We ran r2SCAN+rVV10 on monoclinic Cs2Tl2Se3 (C2/m) and found that its zz component of the Cs electric-field-gradient tensor in its principal axis system is 8.20 ×10²¹ V/m², its EFG asymmetry (Cs) is 0.54, its Cs quadrupolar coupling constant CQ (absolute value) is 0.680 MHz, its maximum cesium nuclear quadrupole resonance (NQR) frequency is 0.141 MHz, its zz component of the Tl electric-field-gradient tensor in its principal axis system is -16.0 ×10²¹ V/m² and its EFG asymmetry (Tl) is 0.63.

When AgAuSe2 (P21/c) is calculated with r²SCAN, the zz component of the Ag electric-field-gradient tensor in its principal axis system is -16.4 ×10²¹ V/m², the EFG asymmetry (Ag) is 0.49, the zz component of the Se electric-field-gradient tensor in its principal axis system is -22.2 ×10²¹ V/m² and the EFG asymmetry (Se) is 0.69.

We ran r²SCAN on tetragonal Hf2Ni2Bi (P4/mbm) and found that its zz component of the Hf electric-field-gradient tensor in its principal axis system is -22.1 ×10²¹ V/m², its EFG asymmetry (Hf) is 0.76, its Hf quadrupolar coupling constant CQ (absolute value) is 1800 MHz, its maximum hafnium nuclear quadrupole resonance (NQR) frequency is 362 MHz, its zz component of the Ni electric-field-gradient tensor in its principal axis system is 3.77 ×10²¹ V/m² and its EFG asymmetry (Ni) is 0.39.

When Fe15Ge (Cmmm) is calculated with r²SCAN, the zz component of the Ge electric-field-gradient tensor in its principal axis system is -1.12 ×10²¹ V/m², the EFG asymmetry (Ge) is 0.33, the Ge quadrupolar coupling constant CQ (absolute value) is 5.30 MHz and the maximum germanium nuclear quadrupole resonance (NQR) frequency is 0.876 MHz.

We ran r²SCAN on Zr3RhIrIn3 (P-6) and found that its zz component of the In electric-field-gradient tensor in its principal axis system is -10.2 ×10²¹ V/m², its EFG asymmetry (In) is 0.55, its In quadrupolar coupling constant CQ (absolute value) is 190 MHz and its maximum indium nuclear quadrupole resonance (NQR) frequency is 30.8 MHz.

When cubic La3MgCo (Pm-3m) is calculated with r²SCAN, the zz component of the La electric-field-gradient tensor in its principal axis system is 11.2 ×10²¹ V/m², the EFG asymmetry (La) is 0.00, the La quadrupolar coupling constant CQ (absolute value) is 55.7 MHz, the maximum lanthanum nuclear quadrupole resonance (NQR) frequency is 11.9 MHz, the zz component of the Mg electric-field-gradient tensor in its principal axis system is 0.00 ×10²¹ V/m² and the zz component of the Co electric-field-gradient tensor in its principal axis system is 0.00 ×10²¹ V/m².

We ran r²SCAN on tetragonal Cs3AmF8 (I4/mmm) and found that its zz component of the F electric-field-gradient tensor in its principal axis system is 9.32 ×10²¹ V/m² and its EFG asymmetry (F) is 0.03.

When cubic Cs2SCl6 (Fm-3m) is calculated with r2SCAN+rVV10, the zz component of the Cs electric-field-gradient tensor in its principal axis system is 0.00 ×10²¹ V/m², the zz component of the S electric-field-gradient tensor in its principal axis system is 0.00 ×10²¹ V/m², the zz component of the Cl electric-field-gradient tensor in its principal axis system is 24.7 ×10²¹ V/m², the EFG asymmetry (Cl) is 0.00, the Cl quadrupolar coupling constant CQ (absolute value) is 48.7 MHz and the maximum chlorine nuclear quadrupole resonance (NQR) frequency is 24.4 MHz.

When CaRhGa (Pnma) is calculated with r²SCAN, the zz component of the Ga electric-field-gradient tensor in its principal axis system is 4.42 ×10²¹ V/m², the EFG asymmetry (Ga) is 0.59, the Ga quadrupolar coupling constant CQ (absolute value) is 18.3 MHz and the maximum gallium nuclear quadrupole resonance (NQR) frequency is 9.64 MHz.

When tetragonal Ti10VBi5 (I422) is calculated with r²SCAN, the zz component of the V electric-field-gradient tensor in its principal axis system is 3.78 ×10²¹ V/m², the EFG asymmetry (V) is 0.03, the V quadrupolar coupling constant CQ (absolute value) is 4.75 MHz and the maximum vanadium nuclear quadrupole resonance (NQR) frequency is 1.02 MHz.

When trigonal CdZrBr6 (P-31c) is calculated with r2SCAN+rVV10, the zz component of the Cd electric-field-gradient tensor in its principal axis system is 0.50 ×10²¹ V/m², the EFG asymmetry (Cd) is 0.00, the zz component of the Zr electric-field-gradient tensor in its principal axis system is -0.54 ×10²¹ V/m², the EFG asymmetry (Zr) is 0.00, the Zr quadrupolar coupling constant CQ (absolute value) is 2.30 MHz and the maximum zirconium nuclear quadrupole resonance (NQR) frequency is 0.691 MHz.

We ran r²SCAN on Sc2Mg3Fe2 (Cmmm) and found that its zz component of the Sc electric-field-gradient tensor in its principal axis system is -1.90 ×10²¹ V/m², its EFG asymmetry (Sc) is 0.96, its Sc quadrupolar coupling constant CQ (absolute value) is 10.1 MHz, its maximum scandium nuclear quadrupole resonance (NQR) frequency is 1.95 MHz, its zz component of the Fe electric-field-gradient tensor in its principal axis system is 6.34 ×10²¹ V/m² and its EFG asymmetry (Fe) is 0.29.